O dangling bond (backed by one Si) with added H near the interface of SiO2 on the polar faces of 4H-SiC, 3.3 Å into the amorphous SiO2 from interface 1, the Si face, (0001), of 4H-SiC against SiO2 by r²SCAN (remark: one site in one model; shallow levels aren't counted; a lower structure may be missing) → q (stable for all EF in the 4H-SiC gap) 0.00 e